Simulation summary

We ran GGA-PBEsol on In2Al2As3P (R3m, no. 160) and found that its average volume per atom is 24.8 A^3/atom.
We ran GGA-PBE on Cd3AlGaSnO8 (Cm) (-2% biaxial strain in the (010) plane) and found that its CBM effective mass is 0.19 m0.
When GaB2N2P (P3m1) is calculated with r²SCAN, the lowest ω_opt(Γ) (< 0 if imaginary) is 176.5 cm^-1.
When ZnS (P63mc, no. 186) (shear strain of +2.25% between the [1-100] and [0001] directions) is calculated with SevenNet-0 (machine-learned potential), the elastic strain energy is 0.882 meV per atom and the shear stress is 0.618 GPa.
When Sr2SbTaO6 (P4/mmm, no. 123) (under 8 GPa pressure) is calculated with r²SCAN, the average volume per atom is 13.6 A^3/atom.
We ran r²SCAN on NbMoN2 (P-6m2, no. 187) (under 7.5 GPa pressure) and found that its DOS near EF (about ±0.2 eV) is 0.371 states/eV per atom.
We ran PET-OMat-S (machine-learned potential) on Co2PBi (P-6m2) and found that its lowest ω_opt(Γ) (< 0 if imaginary) is 80.39 cm^-1.
When a two-dimensional crystal of Ge4P2BrCl (uniaxially strained in-plane by +6%, normal to a shortest lattice vector, remaining dimensions unchanged) is calculated with GGA-PBEsol, the elastic strain energy is 7.881 meV per atom and the 2D uniaxial stress σ (positive in tension) is 2.111 N/m.
We ran GGA-PBEsol on TaRu2Ag (Fm-3m) and found that its DOS near EF (about ±0.2 eV) is 1.374 states/eV per atom and its mean Fermi velocity ⟨vF⟩ is 2.880 10⁵ m/s.
We ran SevenNet-l3i5 (machine-learned potential) on In2GaPAs2 (P3m1, no. 156) (+2% [0001] uniaxial strain) and found that its average volume per atom is 26.9 A^3/atom.
When TiMoAl (F-43m) is calculated with WC, the average volume per atom is 18.5 A^3/atom.
When TlBiTe2 (R-3m) is calculated with PBE0@PBE, the calculated bandgap is 1.20 eV.